{"formula": "sodium manganese hafnium telluride Na2MnHfTe4", "sg": "P2/m, no. 10", "xc": "r2SCAN+rVV10", "magnetic moment per atom [μB/atom]": 0.00}